Calculated properties

We ran DFT-PBE on PrRu4Si2 (space group Cmmm, No. 65) (no spin) and found that its mean atomic volume is 19 Å^3/atom.